First-principles data

Formula	Case	Theory	Remark	Thermochemical threshold Eth(0 K) [eV]
gas-phase dissociative electron attachment e⁻ + Te(NHMe)2 → Te(NHMe) + NHMe⁻	-	B2GP-PLYP-D3(BJ)//ωB97X-D3(BJ)	not checked against measurements	1.64
gas-phase ion-pair formation e⁻ + Al(vinyl)Cl2 → Al(vinyl)Cl⁺ + Cl⁻ + e⁻	-	ωB97M-V//ωB97X-D3(BJ)	not checked against measurements	8.47
fragmentation of an isolated MoO₂Cl(OH) molecule into MoO₂Cl⁻ and OH upon electron attachment	-	B2GP-PLYP-D3(BJ)//ωB97X-D3(BJ)	not checked against measurements; a ground state's spin is unsure	2.40
the gas-phase ion-pair formation e⁻ + SbH2(NEtMe) → SbH(NEtMe)⁺ + H⁻ + e⁻	-	B2GP-PLYP-D3(BJ)//ωB97X-D3(BJ)	not checked against measurements	8.56
gas-phase ion-pair formation e⁻ + GaBr3(PMe3) → GaBr2(PMe3)⁺ + Br⁻ + e⁻	-	PBE0-D3(BJ)//ωB97X-D3(BJ)	not checked against measurements	6.48
gas-phase dissociative electron attachment e⁻ + AlMe(SiH3) → AlMe + SiH3⁻	-	r²SCAN-D4//ωB97X-D3(BJ)	not checked against measurements	0.36
gas-phase dissociative electron attachment e⁻ + InHEt2 → InHEt + C2H5⁻	-	B2GP-PLYP-D3(BJ)//ωB97X-D3(BJ)	not checked against measurements	2.75
the gas-phase dissociative ionization e⁻ + SiCl2(OMe) → SiCl2 + OCH3⁺ (rearranged) + 2 e⁻	-	B2GP-PLYP-D3(BJ)//ωB97X-D3(BJ)	not checked against measurements	10.28
the gas-phase dissociative electron attachment e⁻ + ZnCp2 → ZnCp + Cp⁻	-	r²SCAN-D4//ωB97X-D3(BJ)	not checked against measurements	0.70
the gas-phase ion-pair formation e⁻ + C2H5Cl → CH2Cl⁺ + CH3⁻ + e⁻	parent molecule: chloroethane	ωB97M-V//ωB97X-D3(BJ)	not checked against measurements	12.40
gas-phase EI fragmentation pathway Cr(PF₃)₂ + e⁻ → [Cr(PF₃)]⁺ + PF₃ + 2e⁻	-	ωB97M-V//ωB97X-D3(BJ)	not checked against measurements	6.25
gas-phase reaction e + IrCl₃Br → IrCl₂Br + Cl⁺ + 2e	-	B2GP-PLYP-D3(BJ)//ωB97X-D3(BJ)	not checked against measurements; a ground state's spin is unsure	15.10